Computed values

the reaction HCOOH* → HCO* + OH* on Mo(321) precovered with 9.0 CO per nm², 1.11 nm² cell by r2SCAN+rVV10//rev-vdW-DF2 (remark: the same calculation in rev-vdW-DF2 missed its lab check on clean surfaces' barriers; the layer has a lower arrangement that the search missed; the barrier may be too high, as the path starts above the reactants' lowest state; the layer rearranges into a higher form than its reference, and a lower one may exist; the search may have missed a lower arrangement of the layer; any barrier to entering the layer is left out) => energy of the transition state relative to the gas-phase reactant -0.97 eV
CH₃OH* → CH₂OH* + H* on Ir(111) precovered with 3.9 CO/nm², slab cell with a surface area of 1.03 nm² by r2SCAN+rVV10//rev-vdW-DF2 (remark: the same calculation in rev-vdW-DF2 missed its lab check on clean surfaces' barriers; any barrier to entering the layer is left out) => energy of the transition state relative to the gas-phase reactant 0.03 eV
SiH₂Cl₂(ads) → SiH₂Cl(ads) + Cl(ads) on NiSi₂(111) (Si termination, Si precoverage 15.6 nm⁻²), slab cell with a surface area of 1.15 nm² by RPBE//rev-vdW-DF2 => energy of the transition state relative to the gas-phase reactant 1.05 eV, energy of the transition state less that on the clean surface, both relative to the gas 0.01 eV
the reaction AlH(CH3)2* → Al(CH3)2* + H* on Al/Co-terminated CoAl(110) precovered with 14.3 Al per nm², 0.91 nm² cell by rev-vdW-DF2 (remark: this method missed its lab check on clean surfaces' barriers) => energy of the transition state relative to the gas-phase reactant -1.57 eV, energy of the transition state less that on the clean surface, both relative to the gas 0.96 eV
the reaction SiH2I2* → SiHI2* + H* on Si-terminated PtSi(011) (axes b < a < c) precovered with 10.1 F per nm², 1.58 nm² cell by RPBE//rev-vdW-DF2 (remark: the layer has a lower arrangement that the search missed; the surface itself rearranges; counts from the reactant's rearranged layer; the top may be too high, as its layer is in a higher form than the reactant's; may include a further rebuilding of the surface; any barrier to entering the layer is left out) => energy of the transition state relative to the gas-phase reactant 1.34 eV
loss of one Cl atom from adsorbed RhCl(CO)₂ to the Rh(211) surface, leaving Rh(CO)₂* and Cl*, at a boron precoverage of 10.3 atoms per nm², slab cell with a surface area of 1.07 nm² by rev-vdW-DF2 (remark: this method missed its lab check on clean surfaces' barriers) => energy of the transition state relative to the gas-phase reactant -3.72 eV
dissociation of adsorbed SiH₃N(CH₃)₂ into adsorbed N(CH₃)₂ and SiH₃ on the Co/Si-terminated CoSi(100) surface bearing 3.4 CO per nm², slab cell with a surface area of 1.17 nm² by r2SCAN+rVV10//rev-vdW-DF2 (remark: the same calculation in rev-vdW-DF2 missed its lab check on clean surfaces' barriers; the energy of spin polarization is rev-vdW-DF2's; only an estimate, as no saddle converged; the slab's lower magnetic state isn't used) => energy of the transition state relative to the gas-phase reactant -1.24 eV
scission of surface-bound RuCl₂(CO)₃ into surface-bound RuCl₂(CO)₂ and CO on Ru(0001) predosed with B to 23.6 atoms/nm², slab cell with a surface area of 1.02 nm² by rev-vdW-DF2 (remark: this method missed its lab check on clean surfaces' barriers; the layer has a lower arrangement that the search missed; the barrier may be too high, as the path starts above the reactants' lowest state; the saddle has no imaginary mode on a rigid slab; the search may have missed a lower arrangement of the layer; a lower path, on which other bonds change too, may exist) => energy of the transition state relative to the gas-phase reactant -2.10 eV, energy of the transition state less that on the clean surface, both relative to the gas 2.54 eV
reaction AlCpI2* → AlI2* + (Cp)* on Al/Cu-terminated η2-CuAl(001) (axes b < c < a) by optB88-vdW//rev-vdW-DF2 (remark: the same calculation in rev-vdW-DF2 missed its lab check) => energy of the transition state relative to the gas-phase reactant -1.79 eV
reaction NiCp(NO)* → Ni(cyclo[CCHCHCHCH])(NO)* + H* on Al/Ni-terminated NiAl(110) precovered with 22.4 Ni per nm², slab cell with a surface area of 0.94 nm² by optB88-vdW//rev-vdW-DF2 (remark: the same calculation in rev-vdW-DF2 missed its lab check on clean surfaces' barriers; the surface itself rearranges; the layer rearranges into a higher form than its reference, and a lower one may exist) => energy of the transition state relative to the gas-phase reactant -2.85 eV
formation of ScBr₂* and Br* from ScBr₃* on the Al/Sc-terminated Al₃Sc(111) slab with CH₃ preadsorbed at a surface density of 8.6 nm⁻², slab cell with a surface area of 1.16 nm² by r2SCAN+rVV10//rev-vdW-DF2 (remark: the same calculation in rev-vdW-DF2 missed its lab check on clean surfaces' barriers; the barrier may be too high, as the path starts above the reactants' lowest state; the saddle has no imaginary mode on a rigid slab) => energy of the transition state relative to the gas-phase reactant 0.19 eV
dissociation of adsorbed SiHCl₃ into adsorbed SiCl₃ and H on the I-covered, Si-terminated NbSi₂(10-12) surface (5.2 I nm⁻²), slab cell with a surface area of 1.53 nm² by RPBE//rev-vdW-DF2 => energy of the transition state relative to the gas-phase reactant 1.67 eV
Si₂Cl₆* → SiCl₂SiCl₃* + Cl* on the Si-terminated CoSi₂(111) surface with 3.4 acac/nm² preadsorbed, 1.49 nm² cell, acac: acetylacetonate by optB88-vdW//rev-vdW-DF2 (remark: the same calculation in rev-vdW-DF2 missed its lab check on clean surfaces' barriers; the layer has a lower arrangement that the search missed; counts from the reactant's rearranged layer; the top may be too high, as its layer is in a higher form than the reactant's; the barrier may be too low, as DFT didn't follow the whole path) => energy of the transition state relative to the gas-phase reactant -0.11 eV
the reaction SiCl3OH* → SiCl3* + OH* on Si-terminated tetragonal WSi2(112) precovered with 12.9 O per nm², 1.24 nm² cell by RPBE//rev-vdW-DF2 (remark: the surface itself rearranges; may include a further rebuilding of the surface; only an estimate, as no saddle converged) => energy of the transition state relative to the gas-phase reactant 1.79 eV
the reaction Ni(iPr-dad)2* → Ni(iPr-dad)* + iPr-dad* on Ni/Si-terminated NiSi(111) precovered with 2.6 H per nm², 1.54 nm² cell, iPr-dad: 1,4-diisopropyl-1,4-diazabutadiene by optB88-vdW//rev-vdW-DF2 (remark: the same calculation in rev-vdW-DF2 missed its lab check on clean surfaces' barriers; the layer rearranges into a higher form than its reference, and a lower one may exist; any barrier to entering the layer is left out; DFT didn't follow the whole path; the saddle is mainly another motion than the bond's breaking) => energy of the transition state relative to the gas-phase reactant -0.57 eV
the reaction TiCpCl3* → TiCl3* + (Cp)* on Al-terminated γ-TiAl(110) precovered with 7.3 CH3 per nm², 1.37 nm² cell by optB88-vdW//rev-vdW-DF2 (remark: the same calculation in rev-vdW-DF2 missed its lab check on clean surfaces' barriers; the saddle has no imaginary mode on a rigid slab; the surface itself rearranges; the program warned about an electronic state; counts from the reactant's rearranged layer; a lower path may have been missed; DFT didn't follow the whole path) => energy of the transition state relative to the gas-phase reactant 0.59 eV
reaction Ti(CH3)2Cp2* → Ti(CH3)2(Cp)* + (Cp)* on Si-terminated C54-TiSi2(111) precovered with 5.5 I per nm², slab cell with a surface area of 1.82 nm² by RPBE//rev-vdW-DF2 (remark: DFT didn't follow the whole path) => energy of the transition state relative to the gas-phase reactant 2.50 eV
reaction AlH3(N(CH3)3)* → AlH3* + N(CH3)3* on Al-terminated RuAl(100) precovered with 2.5 Me-amd per nm², 1.61 nm² cell, Me-amd: N,N'-dimethylacetamidinate by rev-vdW-DF2 (remark: this method missed its lab check on clean surfaces' barriers; any barrier to entering the layer is left out; only an estimate, as no saddle converged) => energy of the transition state relative to the gas-phase reactant -1.16 eV
SiH₂Cl₂* → SiHCl₂* + H* on the Si-terminated TaSi₂(10-12) surface with 7.9 CH₃O/nm² preadsorbed, slab cell with a surface area of 1.53 nm² by RPBE//rev-vdW-DF2 (remark: the layer has a lower arrangement that the search missed; the surface itself rearranges; counts from the reactant's rearranged layer; the top may be too high, as its layer is in a higher form than the reactant's; the search may have missed a lower arrangement of the layer; may include a further rebuilding of the surface; the barrier may be too low, as DFT didn't follow the whole path) => energy of the transition state relative to the gas-phase reactant 2.30 eV
reaction Cu(P(CH3)3)(Cp)* → Cu(P(CH3)3)* + (Cp)* on Al-terminated θ-CuAl2(001) precovered with 16.4 H per nm², slab cell with a surface area of 1.83 nm² by optB88-vdW//rev-vdW-DF2 (remark: the same calculation in rev-vdW-DF2 missed its lab check on clean surfaces' barriers; the saddle has no imaginary mode on a rigid slab; the surface itself rearranges; may include a further rebuilding of the surface; any barrier to entering the layer is left out) => energy of the transition state relative to the gas-phase reactant -0.78 eV
dissociation of adsorbed SiH₃Cl into adsorbed SiH₃ and Cl on the I-covered, Si-terminated Mo₃Si(110) surface (5.9 I nm⁻²), slab cell with a surface area of 1.35 nm² by RPBE//rev-vdW-DF2 => energy of the transition state relative to the gas-phase reactant 2.42 eV
reaction SiH3CH3* → CH3* + SiH3* on Ru/Si-terminated CsCl-type RuSi(110) precovered with 8.2 CH3 per nm², slab cell with a surface area of 0.97 nm² by r2SCAN+rVV10//rev-vdW-DF2 (remark: the same calculation in rev-vdW-DF2 missed its lab check on clean surfaces' barriers; the saddle has no imaginary mode on a rigid slab; the surface itself rearranges; the layer rearranges into a higher form than its reference, and a lower one may exist; the saddle is mainly another motion than the bond's breaking) => energy of the transition state relative to the gas-phase reactant 1.90 eV, energy of the transition state less that on the clean surface, both relative to the gas 2.30 eV
AlI₃* → AlI₂* + I* on the Al-terminated Al₃Ta(110) surface with 8.6 CH₃O/nm² preadsorbed, slab cell with a surface area of 1.4 nm² by r2SCAN+rVV10//rev-vdW-DF2 (remark: the same calculation in rev-vdW-DF2 missed its lab check on clean surfaces' barriers; the layer has a lower arrangement that the search missed; the surface itself rearranges; only an estimate, as no saddle converged) => energy of the transition state relative to the gas-phase reactant 0.38 eV